Computed values

Calculations on tetragonal Co-Ni compound Co2Ni in I4_1/amd with DFT-r2SCAN yield a magnetic moment at the Ni site of 0.70 Bohr magnetons.